{"compound": "Bi1 Ga1 In6", "space_group": "P4/mmm", "system": "under biaxial strain of -3% in the (100) plane", "method": "DFT-r2SCAN", "cell volume per atom [Å³ per atom]": 26}
{"compound": "hexagonal strontium nickelate", "system": "+3% strain along [11̄00], no Poisson relaxation", "method": "PET-OMat-S+D3(BJ) (machine-learned potential)", "strain energy [meV atom⁻¹]": 5.766, "applied uniaxial stress (σ > 0 for tension) [GPa]": 4.966}
{"compound": "Si4 Ta1 Ti1", "space_group": "P2/c", "system": "under biaxial strain of -1.5% in the (100) plane", "method": "DFT-r2SCAN", "calculated band gap [eV]": 0.0}
{"compound": "Fe2 Ni3 Pd2", "space_group": "C2/m", "method": "PET-OMat-S (machine-learned potential)", "compression modulus [GPa]": 145}
{"compound": "Al3 As5 Ga4 P2", "space_group": "Imm2", "system": "under 4 GPa", "method": "DFT-PBEsol", "cell volume per atom [Å³ per atom]": 21}
{"compound": "Ba1 Bi1 K1", "space_group": "F4̄3m", "method": "DFT-PBEsol", "compression modulus [GPa]": 19}
{"compound": "Ag1 Al1 Cd2 Te4", "space_group": "I4̄2m", "method": "DFT-PBEsol", "cell volume per atom [Å³ per atom]": 32}
{"compound": "Cu3 Mo2 Pt6 W1", "space_group": "Cmmm", "system": "under biaxial strain of +2% in the (001) plane", "method": "EAM (force field)", "strain energy [meV atom⁻¹]": 3.225, "average in-plane normal stress (+ tensile, − compressive) [GPa]": 1.519}
{"compound": "Mg1 Sn1 Zn1", "space_group": "P6₃/mmc", "method": "DFT-PBEsol", "softest optical mode frequency at q = 0 (negative if unstable) [cm^-1]": 49.42}
{"compound": "Al1 Ir1 Mn1 Ni1", "space_group": "Pmmm", "method": "DFT-PBEsol", "net magnetic moment μ [Bohr magnetons per atom]": 1.1}
{"compound": "K2 Pd1 S2", "space_group": "Pbam", "method": "RS-DDH", "calculated band gap [eV]": 2.5}
{"compound": "Pt2 S5 Se1 Ti1", "space_group": "Cm", "method": "GLLB-SC", "calculated band gap [eV]": 1.1}
{"compound": "Ag1 Ca1 Te2", "space_group": "P4/mmm", "method": "BLYP", "remark": "doubtful: it includes the strain energy of another functional's geometry", "ΔE_f [eV per atom]": -0.8}
{"compound": "Co2 Pd1 Sn2", "space_group": "Pmma", "method": "MACE-MPA-0 (machine-learned potential)", "compression modulus [GPa]": 130}
{"compound": "ordered Y₂S₀.₅Se₂.₅", "space_group": "C2/m", "method": "EV93", "CBM effective mass [m0]": 0.45}
{"compound": "Au3 Mn1 Na1 Te4", "space_group": "P4̄3m", "method": "DFT-HSE06", "net magnetic moment μ [Bohr magnetons per atom]": 0.4}
{"compound": "Ag4 Ir1 Ni3", "space_group": "R3m", "method": "PET-OMat-S (machine-learned potential)", "G_H [GPa]": 49.21, "E_VRH [GPa]": 132.6, "stiffness matrix element C11 [GPa]": 245.2, "stiffness matrix element C12 [GPa]": 119.6, "stiffness matrix element C13 [GPa]": 90.66, "stiffness matrix element C33 [GPa]": 218.1}
{"compound": "Bi1 Na2 O6 Ta1", "space_group": "R3", "method": "DFT (LDA)", "directional harmonic mean hole mass ⟨1/m_h*⟩⁻¹ [m0]": 4.118}
{"compound": "RuPt2Ni2Ga5", "space_group": "P4mm", "system": "at 2 GPa", "method": "DFT (LDA)", "average DOS within approximately ±0.2 eV of the Fermi level [states/eV per atom]": 0.432}
{"compound": "Al1 La1 O1 Si1", "space_group": "P6₃mc", "method": "DFT-HSE06", "cell volume per atom [Å³ per atom]": 20}
{"compound": "AuSnSb", "space_group": "F-43m", "method": "PET-OMAD-S (machine-learned potential)", "stiffness matrix element C11 [GPa]": 97.43, "stiffness matrix element C12 [GPa]": 71.36, "stiffness matrix element C44 [GPa]": 0.05}
{"compound": "C₆H₁₄N₂Te₁₀", "space_group": "P1̄", "system": "under uniaxial strain of -2.4% in the [100] direction", "method": "rVV10", "density ρ [g/cm^3]": 4.074, "mean nearest-neighbour (NN) spacing [Å]": 1.523, "minimum distance from H to its nearest neighbors [Å]": 1.100, "distance from H to its farthest first-shell neighbor [Å]": 1.713, "average strain perpendicular to the loading direction [%]": 0.679}
{"compound": "N3 Ti1 Y2", "space_group": "Cmmm", "method": "DFT-PBEsol", "average DOS within approximately ±0.4 eV of the Fermi level [states/eV per atom]": 0.271}
{"compound": "Fe2 Ge2 Y1", "space_group": "I4/mmm", "system": "under biaxial strain of +1.5% in the (001) plane", "method": "DFT-r2SCAN", "remark": "doubtful: it relaxed to a cell whose proportions differ from the given one's by over 8%", "net magnetic moment μ [Bohr magnetons per atom]": 1.1}
{"compound": "Cu3 Na2 P2 Rb1", "space_group": "R3̄m", "method": "TASK", "directional harmonic mean hole mass ⟨1/m_h*⟩⁻¹ [m0]": 0.352}
{"compound": "C1 Ge10 Si1 Sn4", "space_group": "P1", "system": "biaxially strained by -2.25% in the (001) plane, cell otherwise fixed", "method": "PET-OMAD-S (machine-learned potential)", "strain energy [meV atom⁻¹]": 11.62, "average in-plane normal stress (+ tensile, − compressive) [GPa]": -3.682}
{"compound": "Cu2 Ta1", "space_group": "Fd3̄m", "system": "under biaxial strain of +1.6% in the (110) plane", "method": "ADP (force field)", "strain energy [meV atom⁻¹]": 3.208, "average in-plane normal stress (+ tensile, − compressive) [GPa]": 2.566}
{"compound": "Cd2 Co1 Hg1 Te4", "space_group": "Pmm2", "method": "DFT-PBEsol", "remark": "doubtful: it relaxed to a cell whose proportions differ from the given one's by over 8%", "ΔE_f [eV per atom]": -0.1}
{"compound": "Cd4 Ge3 Sr1", "space_group": "P4/mmm", "method": "optB88-vdW", "calculated band gap [eV]": 0.0}
{"compound": "Cu1 Ga1 O6 Si2", "space_group": "R3", "system": "under biaxial strain of +2% in the (0001) plane", "method": "DFT (LDA)", "remark": "doubtful", "directional harmonic mean hole mass ⟨1/m_h*⟩⁻¹ [m0]": 3.813}
{"compound": "Cd6 Hg1 Te7", "space_group": "R3m", "method": "DFT-r2SCAN", "density ρ [g/cm^3]": 5.930, "mean nearest-neighbour (NN) spacing [Å]": 2.842, "cell length a [Å]": 4.644, "c-axis length [Å]": 79.53, "average of the 4 shortest interatomic distances from the Hg site [Å]": 2.847}
{"compound": "φ-AgIn2", "space_group": "I4/mcm", "system": "-0.75% uniaxial strain along [001]", "method": "DFT-HSE06", "average DOS within approximately ±0.2 eV of the Fermi level [states/eV per atom]": 0.317}